Calculated properties

| compound | symmetry | functional | strongest infrared line [cm-1] | strongest infrared line's intensity [km/mol] | total infrared intensity [km/mol] | highest polar longitudinal frequency [cm-1] |
|---|---|---|---|---|---|---|
| Cd5SeS4 | #160 | r²SCAN+rVV10 and r²SCAN | 232 | 1402 | 2588 | 299 |